Calculated properties

hydroxylated α-cristobalite SiO$_2$(101) (single silanols, 4.9 OH/nm²), reaction O-W(NtBu)2(NMe2)* + H2 → O-WH(NtBu)2* + HNMe2 (co-reactant's ligand exchange; following O-H* + W(NtBu)2(NMe2)2 → O-W(NtBu)2(NMe2)* + HNMe2; the grafted W is bonded to one O of the surface), slab area 1.63 nm² per cell by r2SCAN+rVV10 => highest occupied level of the slab relative to the vacuum level after the reaction and removal of any gaseous product -6.27 eV, slab LUMO energy relative to vacuum after the reaction step (any gaseous product removed) -2.53 eV, reaction-induced change in the cell's outward surface dipole, with any gaseous byproduct removed, relative to the surface before the step -0.07 e Å
β-Si$_3$N$_4$(0001) with a mixed termination of 6.0 NH$_2$ nm⁻² and 6.0 NH nm⁻², etch step (*N)2(*NH)SiCl + HF(g) → (*N)(*NH)SiClF + *NH (HF breaking the Si-N back bond (to *N)), supercell cross-section 1.50 nm² by r2SCAN+rVV10 => position of the slab's highest filled level prior to reaction, with the vacuum level set to zero -4.51 eV, slab conduction band minimum (CBM) including surface states, relative to vacuum, before reaction -0.59 eV, shift in the cell's outward dipole moment in the adsorbed-product state, referenced to the surface before the step 0.06 e Å